DFT results

Task: estimate the PET-OMat-S (machine-learned potential) result for CoO₃Ta [R3̄].
Answer: wavenumber of the lowest-lying optical phonon at the Brillouin zone centre (negative if imaginary) 101.1 cm^-1

Task: estimate the HSE12s result for AlGaMg [I4mm].
Answer: wavenumber of the lowest-lying optical phonon at the Brillouin zone centre (negative if imaginary) 106.3 cm^-1